DFT results

Compound & Symmetry & Case & Functional & Nearest-neighbour I–Si distance, charge state +2 [Å] & Magnitude of the I displacement from its lattice site for defect charge +2 [Å] & Nearest-neighbour I–Si distance, charge state +1 [Å] & Magnitude of the I displacement from its lattice site for defect charge +1 [Å] & Nearest-neighbour I–Si distance, charge state 0 [Å] & Magnitude of the I displacement from its lattice site for defect charge 0 [Å] \\
\hline
zinc-blende Ge$_{0.5}$Si$_{0.5}$ & F$\bar{4}$3m & germanium-site iodine & DD-RSH-CAM & 2.70 & 0.04 & 2.71 & 0.11 & 2.68 & 0.18 \\